DFT results

TaLaBa<sub>2</sub>O<sub>6</sub> (R-3), substitutional strontium on the tantalum site (Sr<sub>Ta</sub>), 1 in every 4 substituted
functional: DD-RSH-CAM
total spin magnetic moment of the cell: 3 μ_B
maximum site-projected spin moment: 0.504 μ_B

MnFeAl (I4mm)
functional: DFT-PBEsol
net magnetization: 0.06 μ_B/atom

ordered Ta<sub>0.5</sub>Nb<sub>0.5</sub>N(10-10) (P-62m), 14.6 Å thick
functional: DFT-r2SCAN
specific surface energy: 3.33 J/m²

VNa<sub>3</sub>Br<sub>6</sub>(100) (C2), 13.4 Å thick
functional: DFT-r2SCAN
net magnetization: 0.20 μ_B/atom

MgAg5Ga6 (C2/m)
functional: MVS
DOS near E<sub>F</sub> (about ±0.4 eV): 0.309 states/eV per atom

Sr2HgPBi (P21/m), neutral Sr vacancy (3-fold site), 30-atom cell, from the pure elements
functional: MACE-MPA-0 (machine-learned potential)
defect formation enthalpy ΔH<sub>f</sub>: 3.35 eV

Pd<sub>7</sub>Fe<sub>5</sub>(100) (C2/m), 13.2 Å thick
functional: DFT-r2SCAN
DOS near E<sub>F</sub> (about ±0.2 eV): 0.680 states/eV per atom
spin polarization P close to the Fermi level: -59.55 %
maximum site-projected spin moment: 3.468 μ_B

Ti<sub>5</sub>C<sub>4</sub>O(001) (Immm), 22.8 Å thick
functional: HSEsol
remark: doubtful: it includes the strain energy of another functional's geometry
specific surface energy: 3.87 J/m²

Zn<sub>2</sub>CoMn (Pmmm)
functional: DFT-r2SCAN
net magnetization: 1.20 μ_B/atom

Mo2C (P-31m), Co substituting for Mo, 1 in 18
functional: r²SCAN+rVV10
DOS near E<sub>F</sub> (about ±0.4 eV): 0.619 states/eV per atom

ZnCu<sub>2</sub>GeTe<sub>4</sub> (I-4), substitutional zirconium on the zinc site (Zr<sub>Zn</sub>), 1 in every 4 substituted
functional: r²SCAN+rVV10
remark: doubtful: the moment doesn't fit the electron count, so bands are partly filled on this k-mesh
total spin magnetic moment of the cell: 0.518 μ_B
maximum site-projected spin moment: 0.294 μ_B

ordered CdSe<sub>0.5</sub>Te<sub>0.5</sub>(100) (P4/nmm), 8.3 Å thick
functional: DFT-PBEsol
E<sub>vac</sub> − E<sub>CBM</sub>: 3.89 eV

Ta3W3Mo (Cm), neutral Ta vacancy (site 1 of 3), 28-atom cell
functional: DFT-r2SCAN
remark: doubtful: the result may have an error that comes from the set-up or the analysis
mean radial shift ⟨Δr⟩ of the defect's first neighbours (negative if inward): -0.021 angstrom

Al<sub>5</sub>Fe<sub>3</sub>(110) (P4/mmm), 10.4 Å thick
functional: DFT-r2SCAN
remark: doubtful
DOS near E<sub>F</sub> (about ±0.2 eV): 0.317 states/eV per atom
spin polarization P close to the Fermi level: -46.30 %
maximum site-projected spin moment: 2.259 μ_B

Al<sub>4</sub>NAs<sub>3</sub> (C2), neutral hydrogen at an interstitial site (H<sub>i</sub>), 48-atom supercell, referenced to the pure elements
functional: DFT-HSE06
remark: doubtful: it includes the strain energy of another functional's geometry
defect formation enthalpy ΔH<sub>f</sub>: -0.24 eV

TaHf<sub>4</sub>C<sub>5</sub> (R-3m), neutral tantalum antisite on the hafnium site (Ta<sub>Hf</sub>) (site 1 of 2), 30-atom supercell, referenced to the pure elements
functional: PET-MAD-S 1.6 (machine-learned potential)
defect formation enthalpy ΔH<sub>f</sub>: 0.51 eV

Pd<sub>9</sub>ZrCa<sub>2</sub> (P4/mmm), neutral native zirconium interstitial (Zr<sub>i</sub>), 24-atom simulation cell
functional: DFT-r2SCAN
remark: doubtful: the cell, or its vacuum, may be too small for this result
DOS near E<sub>F</sub> (about ±0.4 eV): 0.385 states/eV per atom

FrAlPo2 (C2/c), (100) surface, 11.2 Å film
functional: DFT-HSE06
calculated E<sub>g</sub>: 1.93 eV

CuGeO3, sheet
functional: BLYP
maximum site-projected spin moment: 0.599 μ_B

MgHg3S3Se (R3m), (11-20) surface, 8.3 Å film
functional: DFT-PBEsol
specific surface energy: 0.28 J/m²

InCu<sub>2</sub>Zr, (110) thin film, approx. thickness 9 Å, Ag instead of the outermost Cu
functional: DFT-PBEsol
vacuum work function: 4.68 eV

RbHSeO<sub>4</sub> (P1), neutral hydrogen vacancy defect (v<sub>H</sub>) (site 2 of 3), 42-atom simulation cell
functional: DFT-HSE06
calculated maximum gap around the Fermi energy: 3.608 eV
calculated occupied-unoccupied gap: 2.168 eV
total spin magnetic moment of the cell: 1 μ_B
maximum site-projected spin moment: 0.701 μ_B

ScYN<sub>2</sub> (P-3m1), substitutional phosphorus on the nitrogen site (P<sub>N</sub>) (next to 6 Y), 1 in every 24 substituted
functional: r²SCANh
calculated maximum gap around the Fermi energy: 0.650 eV
calculated occupied-unoccupied gap: 0.650 eV

Co<sub>2</sub>NiO<sub>4</sub> (Imma)
functional: DFT-HSE06
DOS near E<sub>F</sub> (about ±0.4 eV): 0.002 states/eV per atom
maximum site-projected spin moment: 2.560 μ_B